With r2SCAN+rVV10, we obtain for the reaction MoOCl4 → MoOCl3* + Cl* (with one of the surface's O pulled off it and onto the Mo) on non-crystalline Ta2O5 with 4.7 surface OH groups per square nanometer (1.27 nm² supercell) (remark: this method missed its lab check on barriers; a lower path may exist; includes a surface proton's move; one patch of a glass that a learned potential made; the slab has a lower form) an activation barrier (from the adsorbed state) of 0.42 eV.
Calculations on interstitial H in amorphous Ga-Zn-O with an Ga/Zn atomic ratio of 2/1 (charge state -1, H forms a hydroxyl on an O with two Zn neighbours (1.98, 2.00 Å), nearest other O 1.96 Å from H) with DFT (r2SCAN) (remark: a learned potential made the glass; this method's wavenumbers just missed their lab check) yield a harmonic O-H stretch wavenumber of 3487 cm-1, a O-H bond length of 0.977 Å and a Bader charge of H of 0.57 e.